| Formula | System | Functional | Remark | Result |
|---|---|---|---|---|
| SiBr$_{2}$CH$_{3}$(a) → SiBrCH$_{3}$(a) + Br(a) on the W(110) facet | - | r2SCAN+rVV10//rev-vdW-DF2 | the same calculation in rev-vdW-DF2 missed its lab check; further bonds break past the saddle; the top lies below the separated reactants or products | activation barrier from the adsorbed reactant 1.98 eV |
| vacancy of Se beside a vacancy of Se across the layer in free-standing monolayer 2H-MoSe2 | - | r2SCAN+rVV10 | - | most stable charge with Fermi level in mid gap 0.00 e |
| clean 2×1 Si(001) with all top-layer sites occupied by arsenic | reaction Sb (adatom) + As (top layer) → Sb (top layer) + As (adatom) (an adatom's exchange into the top layer), 2.36 nm² surface cell | HSE06-D3(BJ)//r2SCAN+rVV10 | not checked against measurements; its electronic state is in doubt | reaction energy 1.29 eV |
| Si(001)-(2×1):H surface (termination intact outside the sites involved) | band of the rock of SiH2 bonded to C and Cl (mixed with the antisymmetric Si-C stretch of C bonded to four Si; skeletal bend at Si bonded to C, Cl and two Si; one mode per cell) at the reacting site after the step SiH2Cl2(g) → SiH2Cl* + Cl* (at the two atoms of one dimer (bare Si and bare C)), cell area 2.4 nm² | r2SCAN+rVV10 | not checked against measurements; this method's intensities are noisy on Si and Ge, and weak ones by twofold or more; the product may have lower forms | infrared intensity (per cell, field normal to the surface) 0.1 km/mol |